Within r2SCAN and r2SCAN+rVV10, BaCaAs₂ [P6̄m2, #187] is found to have a wavenumber of the highest-lying longitudinal polar phonon of 237 cm⁻¹.
Within r²SCAN, KGa₃ [I4̄m2, #119] is found to have a wavenumber of the highest-lying longitudinal polar phonon of 285 cm⁻¹.
CaCuScSeS₂ [Cmcm, #63] was studied in r²SCAN, where its wavenumber of the highest-lying longitudinal polar phonon equals 346 cm⁻¹.
Within r²SCAN, YScO₃ [P6₃/mmc, #194] is found to have a wavenumber of the highest-lying longitudinal polar phonon of 696 cm⁻¹.
LiGdP₄O₁₂ [C2/c, #15] was studied in r2SCAN and HSE06, where its wavenumber of the highest-lying longitudinal polar phonon equals 1338 cm⁻¹.
Ca₂InGaO₅ [Cmc2₁, #36] was studied in r²SCAN, where its wavenumber of the highest-lying longitudinal polar phonon equals 733 cm⁻¹.
Within r2SCAN and r2SCAN+rVV10, Ba2SrAl2As4 [C2/m] is found to have a wavenumber of the highest-lying longitudinal polar phonon of 376 cm⁻¹.
Within r2SCAN+U and HSE06, LiNbO3-type LiUO₃ is found to have a wavenumber of the highest-lying longitudinal polar phonon of 742 cm⁻¹.
Within r²SCAN, CsGa₃ [I4̄m2, #119] is found to have a wavenumber of the highest-lying longitudinal polar phonon of 249 cm⁻¹.
Within r2SCAN+rVV10 and HSE06, GdSI [Pmmn, #59] is found to have a wavenumber of the highest-lying longitudinal polar phonon of 334 cm⁻¹.
CuSiAsS [R3m, #160] was studied in r²SCAN, where its wavenumber of the highest-lying longitudinal polar phonon equals 577 cm⁻¹.
Al₈SiO₁₄ [Pmc2₁, #26] was studied in r²SCAN, where its wavenumber of the highest-lying longitudinal polar phonon equals 1084 cm⁻¹.